Computed values

[PBEsol on HSE06 geometries] monoclinic ZrO2, Ta substitutional on Zr paired with an Al substitutional on Zr (Ta_Zr–Al_Zr), charge -1, spin 1/2, about C1 symmetry, nucleus: Zr with 7 O at 2.06 to 2.34 Å, 3.24 Å from the atom with the most spin (remark: hardly checked against measurements for such a metal; the isotropic part lacks core polarization): axial hyperfine parameter b of ⁹¹Zr (defined by A∥ = a + 2b) = 3.44 MHz
[DD-PBE0 on HSE06 geometries] HfZrO4 (space group No. 7), W substitutional on Hf paired with a Ga substitutional on Hf (W_Hf–Ga_Hf), polar orthorhombic phase, Hf and Zr in alternate (001) planes, charge -1, spin 1, about C1 symmetry, nucleus: Zr with 7 O at 2.02 to 2.31 Å, 3.41 Å from the atom with the most spin (remark: hardly checked against measurements for such a metal; the isotropic part lacks core polarization): axial hyperfine parameter b of ⁹¹Zr (defined by A∥ = a + 2b) = 0.25 MHz